First-principles data

At the harmonic transition-state theory on r2SCAN+rVV10//rev-vdW-DF2 level, the reaction Si2H6* → 2 SiH3* on Mo(110) precovered with 4.5 N(CH3)2 per nm² (1.12 nm² cell) (remark: the same calculation in rev-vdW-DF2 missed its lab check on clean surfaces' barriers; only an estimate, as no saddle converged) shows a log10 of the probability of reaction per impinging gas molecule at 300 °C, provided the layer does not block it of -8.8.
According to harmonic transition-state theory on rev-vdW-DF2, the dissociation of adsorbed BH3 to adsorbed BH2 and H on Rh(111) with 1.3 preadsorbed acetylacetonate ligands per nm² (1.57 nm² cell, acac: acetylacetonate) (remark: this method missed its lab check on clean surfaces' barriers; any barrier to entering the layer is left out) has a log10 of the probability of reaction per impinging gas molecule at 300 °C, provided the layer does not block it of 0.0.
At the harmonic transition-state theory on rev-vdW-DF2 level, the reaction HCOOH* → HCO* + OH* on Ru(0001) precovered with 1.3 (EtCp) per nm² (1.59 nm² cell) (remark: this method missed its lab check on clean surfaces' barriers; any barrier to entering the layer is left out) shows a log10 of the probability of reaction per impinging gas molecule at 300 °C, provided the layer does not block it of -0.1.
At the harmonic transition-state theory on RPBE//rev-vdW-DF2 level, TiI4(ads) → TiI3(ads) + I(ads) on TiSi2(111) (C54 phase, Si termination, Si precoverage 8.8 nm⁻²) (1.36 nm² cell) (remark: may be too fast, as any rise to the separated fragments isn't counted) shows a reactive sticking coefficient at 300 °C (log10) of -11.8.
At the harmonic transition-state theory on rev-vdW-DF2 level, the reaction Cu(acac)2* → Cu(acac)* + acac* on Al-terminated θ-CuAl2(001) precovered with 3.8 CH3 per nm² (1.83 nm² cell, acac: acetylacetonate) (remark: this method missed its lab check on clean surfaces' barriers; the barrier may be far too high, as the path may not begin at the reactant's lowest pose; the surface itself rearranges; the layer rearranges into a higher form than its reference, and a lower one may exist; the search may have missed a lower arrangement of the layer; an earlier saddle may be higher; may be too fast, as any rise to the separated fragments isn't counted) shows a log10 of the probability of reaction per impinging gas molecule at 300 °C, provided the layer does not block it of 0.0.
According to harmonic transition-state theory on r2SCAN+rVV10//rev-vdW-DF2, the reaction Ir(EtCp)(cod)* → Ir(cyclo[C(CHCH3)CHCHCHCH])(cod)* + H* on Ir(111) precovered with 5.0 O per nm² (1.61 nm² cell, cod: 1,5-cyclooctadiene) (remark: the same calculation in rev-vdW-DF2 missed its lab check on clean surfaces' barriers; any barrier to entering the layer is left out; may be too fast, as any rise to the separated fragments isn't counted) has a log10 of the probability of reaction per impinging gas molecule at 300 °C, provided the layer does not block it of 0.0.
According to harmonic transition-state theory on rev-vdW-DF2, the reaction SiH3Cl* → SiH3* + Cl* on Si-terminated tetragonal MoSi2(112) precovered with 16.9 Si per nm² (1.24 nm² cell) (remark: this method missed its lab check on clean surfaces' barriers; the layer has a lower arrangement that the search missed; the surface itself rearranges; counts from the reactant's rearranged layer) has a reactive sticking coefficient at 300 °C (log10) of -5.6.
At the harmonic transition-state theory on RPBE//rev-vdW-DF2 level, the reaction AlH3(N(CH3)3)* → AlH2(N(CH3)3)* + H* on Al/Ni-terminated NiAl(110) precovered with 22.4 Ni per nm² (0.94 nm² cell) (remark: may be too fast, as any rise to the separated fragments isn't counted) shows a reactive sticking coefficient at 300 °C (log10) of 0.0.